Simulation summary

DFT (PBE) predicts that Hf3ZrNb2N6 (P3m1, no. 156) (-2% (0001) biaxial strain) has a strain normal to the (0001) plane of 1.972 %.
DFT (PBEsol) predicts that Pt2SbAs (P-6m2) (+1% biaxial strain in the (0001) plane) has a strain normal to the (0001) plane of -0.728 %.
DFT (PBEsol) predicts that La2FeAlO6 (R-3, no. 148) (-0.8% (0001) biaxial strain) has a strain normal to the (0001) plane of 0.609 %.
rev-vdW-DF2 gives SiC (carborundum) (P-6m2, no. 187) (+2.4% (0001) biaxial strain) a strain normal to the (0001) plane of -0.599 %.
DFT (PBE) gives Si7C3Ge4 (R3m, no. 160) (-3% (0001) biaxial strain) a strain normal to the (0001) plane of 1.758 %.
DFT (PBEsol) gives In2AlSbAs2 (P3m1, no. 156) (+0.8% (0001) biaxial strain) a strain normal to the (0001) plane of -0.472 %.
r2SCAN meta-GGA predicts that Al2PAs (P3m1) (+1.5% biaxial strain in the (0001) plane) has a strain normal to the (0001) plane of -0.721 %.
DFT (PBEsol) predicts that BaFe2HfO6 (R3, no. 146) (-3.6% (0001) biaxial strain) has a strain normal to the (0001) plane of 3.310 %.
DFT (PBE) gives KScO2 (R-3m, no. 166) (+1.6% (0001) biaxial strain) a strain normal to the (0001) plane of -0.613 %.
DFT (PBE) gives Y2Sc2Al3N7 (R-3m, no. 166) (+1.2% (0001) biaxial strain) a strain normal to the (0001) plane of -0.466 %.
PBE+D3(BJ) predicts that WMo3S3Se5 (P3m1, no. 156) (-1.2% (0001) biaxial strain) has a strain normal to the (0001) plane of 0.459 %.
DFT (PBE) predicts that CaNi4O8 (R-3m) (-3.6% biaxial strain in the (0001) plane) has a strain normal to the (0001) plane of 2.429 %.
rev-vdW-DF2 predicts that h-BN (P63/mmc) (-1% biaxial strain in the (0001) plane) has a strain normal to the (0001) plane of -0.160 %.
rev-vdW-DF2 predicts that NiTiCl6 (R3, no. 146) (-1.5% (0001) biaxial strain) has a strain normal to the (0001) plane of 0.611 %.
DFT (PBEsol) predicts that InCu3O2 (R-3m, no. 166) (+2.4% (0001) biaxial strain) has a strain normal to the (0001) plane of -3.097 %.
DFT (PBEsol) gives ScNbC2 (R-3m, no. 166) (+0.5% (0001) biaxial strain) a strain normal to the (0001) plane of -0.311 %.
DFT (PBE) gives CrMoN2 (P-3m1) (+1.2% biaxial strain in the (0001) plane) (remark: doubtful) a strain normal to the (0001) plane of -0.632 %.
DFT (PBEsol) gives In2GaSb3 (P3m1) (+1% biaxial strain in the (0001) plane) a strain normal to the (0001) plane of -0.614 %.
DFT (PBE) gives ZrNb3Mo2N6 (P3m1, no. 156) (+2.4% (0001) biaxial strain) a strain normal to the (0001) plane of -1.136 %.
DFT-LDA gives Ru3PtRh2 (P3m1) (-1% biaxial strain in the (0001) plane) a strain normal to the (0001) plane of 0.720 %.
DFT (PBE) gives Ga3AlO6 (R3, no. 146) (+2% (0001) biaxial strain) a strain normal to the (0001) plane of -1.272 %.
r2SCAN meta-GGA predicts that δ-molybdenum mononitride (P63mc, no. 186) (+1.6% (0001) biaxial strain) has a strain normal to the (0001) plane of -0.969 %.
DFT (PBE) gives phenacite-type trigermanium tetranitride (+2% (0001) biaxial strain) a strain normal to the (0001) plane of -0.825 %.
DFT (PBEsol) predicts that hcp copper (P63/mmc, no. 194) (+1.6% (0001) biaxial strain) has a strain normal to the (0001) plane of -1.056 %.
DFT-LDA predicts that RbLaF4 (R-3m, no. 166) (+0.8% (0001) biaxial strain) has a strain normal to the (0001) plane of -0.739 %.
PBE+D3(BJ) gives In3GaTe2Se2 (P3m1) (+3% biaxial strain in the (0001) plane) a strain normal to the (0001) plane of -2.608 %.
r2SCAN meta-GGA predicts that InGaAs2 (P3m1) (+0.8% biaxial strain in the (0001) plane) has a strain normal to the (0001) plane of -0.342 %.
rVV10 gives FeBr3 (iron tribromide) (R-3, no. 148) (-2.4% (0001) biaxial strain) a strain normal to the (0001) plane of 1.308 %.
DFT (PBE) gives ZrWMo2N4 (P-3m1, no. 164) (-2.4% (0001) biaxial strain) a strain normal to the (0001) plane of 1.304 %.
DFT (PBE) predicts that LuMnNi4In2 (R-3m) (-0.8% biaxial strain in the (0001) plane) has a strain normal to the (0001) plane of 0.734 %.
DFT (PBEsol) gives dhcp metallic silver (+1.2% (0001) biaxial strain) a strain normal to the (0001) plane of -1.000 %.
DFT (PBE) predicts that In2NP (R3m) (+1% biaxial strain in the (0001) plane) has a strain normal to the (0001) plane of -0.557 %.